Cs4SnBr6 [R-3c] / r²SCAN+rVV10 / ⟨V_Bader⟩(Cs): 39.0 Å³ / ⟨V_Bader⟩(Sn): 23.2 Å³ / ⟨V_Bader⟩(Br): 42.6 Å³
MgNi2O4 (magnesium nickel oxide) [Cm] / r²SCAN+U / ⟨V_Bader⟩(Mg): 4.8 Å³ / ⟨V_Bader⟩(Ni): 8.1 Å³ / ⟨V_Bader⟩(O): 12.0 Å³
Ti8MoSi2 (titanium molybdenum silicide) [C2/m] / r²SCAN / ⟨V_Bader⟩(Ti): 13.0 Å³ / ⟨V_Bader⟩(Mo): 27.5 Å³ / ⟨V_Bader⟩(Si): 23.9 Å³
Sc6RuSb2 [P-62m] / r²SCAN / ⟨V_Bader⟩(Sc): 13.6 Å³ / ⟨V_Bader⟩(Ru): 40.2 Å³ / ⟨V_Bader⟩(Sb): 39.5 Å³
Ni-Au-Ga compound Ni3AuGa2 [P4/mmm] / r²SCAN / ⟨V_Bader⟩(Ni): 11.5 Å³ / ⟨V_Bader⟩(Au): 17.7 Å³ / ⟨V_Bader⟩(Ga): 11.6 Å³
C10H32CuN2O14P4 [P-1] / r²SCAN+rVV10 / ⟨V_Bader⟩(N): 11.5 Å³ / ⟨V_Bader⟩(H): 4.8 Å³ / ⟨V_Bader⟩(Cu): 9.8 Å³ / ⟨V_Bader⟩(C): 8.7 Å³ / ⟨V_Bader⟩(P): 3.4 Å³ / ⟨V_Bader⟩(O): 16.6 Å³
Pd-Zn-Al compound Pd2ZnAl2 [P4/mbm] / r²SCAN / ⟨V_Bader⟩(Pd): 23.2 Å³ / ⟨V_Bader⟩(Zn): 14.7 Å³ / ⟨V_Bader⟩(Al): 7.1 Å³
Ba-Ga compound BaGa2 [Imma] / r²SCAN / ⟨V_Bader⟩(Ba): 27.3 Å³ / ⟨V_Bader⟩(Ga): 25.1 Å³
HfRu2IrB (hafnium ruthenium iridium boride) [P4/mmm] / r²SCAN / ⟨V_Bader⟩(Hf): 12.4 Å³ / ⟨V_Bader⟩(Ru): 16.0 Å³ / ⟨V_Bader⟩(Ir): 18.5 Å³ / ⟨V_Bader⟩(B): 5.8 Å³
Ca-Pt-Ag-Au compound Ca4PtAgAu2 [R-3m] / r²SCAN / ⟨V_Bader⟩(Ca): 13.7 Å³ / ⟨V_Bader⟩(Pt): 33.8 Å³ / ⟨V_Bader⟩(Ag): 29.6 Å³ / ⟨V_Bader⟩(Au): 33.2 Å³
Rb2PbMgBr6 [P21/c] / r²SCAN+rVV10 / ⟨V_Bader⟩(Rb): 28.8 Å³ / ⟨V_Bader⟩(Pb): 24.6 Å³ / ⟨V_Bader⟩(Mg): 6.0 Å³ / ⟨V_Bader⟩(Br): 40.5 Å³
Rb2NaRhH6 (rubidium sodium rhodium hydride) [P-3m1] / r²SCAN / ⟨V_Bader⟩(Rb): 30.2 Å³ / ⟨V_Bader⟩(Na): 10.8 Å³ / ⟨V_Bader⟩(Rh): 18.0 Å³ / ⟨V_Bader⟩(H): 12.8 Å³
2H-lead diiodide / r²SCAN+rVV10 / ⟨V_Bader⟩(Pb): 26.8 Å³ / ⟨V_Bader⟩(I): 49.7 Å³
Hf8Si [I4/mmm] / r²SCAN / ⟨V_Bader⟩(Hf): 20.4 Å³ / ⟨V_Bader⟩(Si): 24.8 Å³
Zr2PdIn [P4/mmm] / r²SCAN / ⟨V_Bader⟩(Zr): 16.5 Å³ / ⟨V_Bader⟩(Pd): 22.1 Å³ / ⟨V_Bader⟩(In): 25.2 Å³
K2CrF8 (potassium chromium fluoride) [C2/m] / r²SCAN / ⟨V_Bader⟩(K): 19.2 Å³ / ⟨V_Bader⟩(Cr): 5.7 Å³ / ⟨V_Bader⟩(F): 16.2 Å³
InGeWO6 [P42nm] / r²SCAN+U / ⟨V_Bader⟩(In): 11.1 Å³ / ⟨V_Bader⟩(Ge): 6.3 Å³ / ⟨V_Bader⟩(W): 9.8 Å³ / ⟨V_Bader⟩(O): 12.1 Å³
Zn-Ga-Al compound ZnGa4Al [C2/c] / r²SCAN / ⟨V_Bader⟩(Zn): 15.5 Å³ / ⟨V_Bader⟩(Ga): 19.2 Å³ / ⟨V_Bader⟩(Al): 12.9 Å³
Ti-Mo-Au compound Ti4MoAu3 [P4/mmm] / r²SCAN / ⟨V_Bader⟩(Ti): 10.7 Å³ / ⟨V_Bader⟩(Mo): 20.3 Å³ / ⟨V_Bader⟩(Au): 23.8 Å³
Fe-Pd-Al compound FePd3Al4 [P4/mmm] / r²SCAN / ⟨V_Bader⟩(Fe): 18.7 Å³ / ⟨V_Bader⟩(Pd): 21.4 Å³ / ⟨V_Bader⟩(Al): 6.6 Å³
La2Pt8B [Amm2] / r²SCAN / ⟨V_Bader⟩(La): 19.2 Å³ / ⟨V_Bader⟩(Pt): 19.0 Å³ / ⟨V_Bader⟩(B): 7.0 Å³
clinopyroxene CaCoSi2O6 / r²SCAN+U / ⟨V_Bader⟩(Ca): 11.7 Å³ / ⟨V_Bader⟩(Co): 9.0 Å³ / ⟨V_Bader⟩(Si): 2.8 Å³ / ⟨V_Bader⟩(O): 14.2 Å³
L12 MnPd3 / r²SCAN / ⟨V_Bader⟩(Mn): 10.8 Å³ / ⟨V_Bader⟩(Pd): 16.2 Å³
K3NaAg2As2 [Pm] / r²SCAN+rVV10 / ⟨V_Bader⟩(K): 22.1 Å³ / ⟨V_Bader⟩(Na): 12.1 Å³ / ⟨V_Bader⟩(Ag): 29.7 Å³ / ⟨V_Bader⟩(As): 41.3 Å³